alpha-Sn (Fd-3m) was studied in revPBE (remark: doubtful), where its electronic density of states near the Fermi level (within about 0.2 eV) equals 0.084 states/eV per atom.
Within DFT (PBEsol), orthorhombic Hf2NTe (Pmm2) is found to have an electronic density of states near the Fermi level (within about 0.2 eV) of 0.485 states/eV per atom and an average v_F of 3.626 10⁵ m/s.
Within DFT-LDA, cubic PtPdSi (F-43m) (uniaxial ε_[001] = +3%, ε_⊥ = 0) is found to have an electronic density of states near the Fermi level (within about 0.2 eV) of 0.397 states/eV per atom, an average v_F of 7.175 10⁵ m/s, a strain energy per atom of 5.567 meV per atom and a uniaxial stress (+ tensile, − compressive) of 4.803 GPa.
tetragonal BaZrIn3Sn3 (P4mm) was studied in DFT-LDA, where its electronic density of states near the Fermi level (within about 0.2 eV) equals 0.614 states/eV per atom.
hexagonal PbReO3 (P6_3mc) was studied in DFT (r2SCAN), where its electronic density of states near the Fermi level (within about 0.2 eV) equals 0.424 states/eV per atom.
Within MS2, 1T-TiSe2 (P-3m1) is found to have an electronic density of states near the Fermi level (within about 0.2 eV) of 0.224 states/eV per atom and an average v_F of 3.601 10⁵ m/s.
monoclinic HfRu2NiSi4 (Pm) (uniaxial ε_[001] = +1%, ε_⊥ = 0) was studied in DFT (PBEsol), where its electronic density of states near the Fermi level (within about 0.2 eV) equals 0.335 states/eV per atom, its strain energy per atom equals 1.290 meV per atom and its uniaxial stress (+ tensile, − compressive) equals 3.099 GPa.
Within DFT (PBEsol), orthorhombic PdNi3 (Pmmm) is found to have an electronic density of states near the Fermi level (within about 0.2 eV) of 1.634 states/eV per atom, an average v_F of 2.238 10⁵ m/s, a spin polarisation in the vicinity of the Fermi level of -79.85 % and a highest spin moment of any atom of 0.773 Bohr magnetons.
orthorhombic Ti4CN3 (Cmmm) (uniaxial strain ε = +2.4% along [001]) was studied in DFT (PBE), where its electronic density of states near the Fermi level (within about 0.2 eV) equals 0.389 states/eV per atom, its strain energy per atom equals 7.599 meV per atom and its uniaxial stress (+ tensile, − compressive) equals 10.43 GPa.
orthorhombic Ta2AgAl (Pmmm) was studied in DFT (PBEsol), where its electronic density of states near the Fermi level (within about 0.2 eV) equals 0.627 states/eV per atom.
rhombohedral In2NAs (R3m) (uniaxial strain ε = -2% along [0001]) was studied in DFT (PBEsol), where its electronic density of states near the Fermi level (within about 0.2 eV) equals 0.139 states/eV per atom, its strain energy per atom equals 3.272 meV per atom and its uniaxial stress (+ tensile, − compressive) equals -2.425 GPa.
cubic PdSi (Fm-3m) (external pressure of 1.5 GPa) was studied in DFT (PBEsol), where its electronic density of states near the Fermi level (within about 0.2 eV) equals 0.535 states/eV per atom, its average v_F equals 9.395 10⁵ m/s and its enthalpy difference with respect to the Pnma structure equals 484.3 meV per atom.
HfWCN (Pmn21) (on the lattice of NbWCN) was studied in DFT (r2SCAN), where its electronic density of states near the Fermi level (within about 0.2 eV) equals 0.599 states/eV per atom.
θ-TaN (P-6m2) (+3% biaxial strain in the (0001) plane, other dimensions held) was studied in DFT (r2SCAN), where its electronic density of states near the Fermi level (within about 0.2 eV) equals 0.032 states/eV per atom, its strain energy per atom equals 49.62 meV per atom and its direction-averaged in-plane stress σ_ip (positive for tension) equals 23.07 GPa.
Within DFT (PBE), a sheet of Zn2SeTe is found to have an electronic density of states near the Fermi level (within about 0.2 eV) of 0.274 states/eV per atom.
Within DFT (r2SCAN), Ga2NP (P3m1) is found to have an electronic density of states near the Fermi level (within about 0.2 eV) of 0.065 states/eV per atom.
orthorhombic WSiC2 (Pmn2_1) (biaxially strained by +2.25% in the (010) plane, cell otherwise fixed) was studied in DFT (r2SCAN), where its electronic density of states near the Fermi level (within about 0.2 eV) equals 0.453 states/eV per atom.
orthorhombic ZrNbSiGe (Pmm2) was studied in DFT (PBEsol), where its electronic density of states near the Fermi level (within about 0.2 eV) equals 0.495 states/eV per atom.
cubic LiTl (Fd-3m) was studied in DFT (PBEsol), where its electronic density of states near the Fermi level (within about 0.2 eV) equals 0.295 states/eV per atom, its average v_F equals 6.498 10⁵ m/s, its C11 equals 29.45 GPa, its C12 equals 34.39 GPa and its C44 equals 15.56 GPa.
Within vdW-DF-cx, orthorhombic Nb3Zn (Pmm2) is found to have an electronic density of states near the Fermi level (within about 0.2 eV) of 0.948 states/eV per atom.
Within WC, orthorhombic TiMoVN3 (Imm2) (external pressure of 3 GPa) is found to have an electronic density of states near the Fermi level (within about 0.2 eV) of 0.622 states/eV per atom.
orthorhombic Ni2GeSi (Pmm2) was studied in DFT (PBE), where its electronic density of states near the Fermi level (within about 0.2 eV) equals 0.323 states/eV per atom and its average v_F equals 5.754 10⁵ m/s.
rhombohedral Cd2NF (R-3m) (uniaxial strain ε = +1% along [0001]) was studied in WC, where its electronic density of states near the Fermi level (within about 0.2 eV) equals 0.168 states/eV per atom and its average v_F equals 2.332 10⁵ m/s.
Within rev-vdW-DF2, a two-dimensional structure of Nb2Se3Te (+3% equibiaxial in-plane strain) is found to have an electronic density of states near the Fermi level (within about 0.2 eV) of 0.876 states/eV per atom.